Computed values

C11H17NO3 (#1), at 2 GPa | DD-RSH-CAM | calculated direct band gap 7.619 eV
Mg2CdCo4O7 (#160) | r2SCAN meta-GGA | net spin moment 0.86 μB per atom
YGe2 (#191) | DFT (PBEsol) | near-Fermi-level density of states (DOS, window half-width ≈ 0.2 eV) 0.455 states/eV per atom | mean magnitude of the group velocity on the Fermi surface 6.991 10⁵ m/s
LaNi4Al2 (#139) | MACE-MPA-0 (machine-learned potential) | formation enthalpy -0.47 eV atom⁻¹